First-principles data

AlIrRuTi (P4mm), uniaxially strained by +1% along [110]
functional: DFT (PBEsol)
average strain perpendicular to the loading direction: -0.244 %

ordered Ge0.5Sn2.5N4 (Pm), sheared by +3% between the [001] and [010] axes
functional: HSE06@PBE
computed direct band gap: 1.169 eV

BaPbSn2F8, sheet, +1.5% biaxial strain in its plane
functional: DFT (PBE)
E(ε) − E(0): 1.796 meV atom⁻¹
mean in-plane stress (σxx + σyy)/2 (negative in compression): 0.862 N/m

Mn3NCl3 (Pm-3m)
functional: DFT (PBEsol)
E_form: -0.28 eV/atom

Sc4Bi2SeTe8 (Cm)
functional: PBE+D3(BJ)
E_form: -0.88 eV/atom

bismuth scandate (BiScO3) (P4mm)
functional: LAK
remark: doubtful: it includes the strain energy of another functional's geometry
energy difference ΔE with respect to the R3c phase: 91.84 meV atom⁻¹

W3VCN3 (P3m1)
functional: DFT (PBEsol)
E_form: -0.51 eV/atom

ZnSnS2 (Pm)
functional: rev-vdW-DF2
E_form: -0.57 eV/atom

ZnCd2Cl6 (P-3m1)
functional: DFT (LDA)
computed direct band gap: 3.339 eV

V2Ta Laves phase (Fd-3m)
functional: DFT (PBE)
average DOS within approximately ±0.2 eV of the Fermi level: 1.349 states/eV per atom

B2 cobalt aluminide, external pressure of 6 GPa
functional: DFT (r2SCAN)
volume: 10.9 Å^3/atom

Zn2SnO4 (Pbam)
functional: DFT (r2SCAN)
maximum first-shell O–neighbour separation r_max: 2.133 Å